triclinic Bi2MnTiO6 (P1) was studied in r2SCAN+U, at 0 K, by one route, where its spontaneous electric polarisation (Ps) equals 153.2 μC/cm².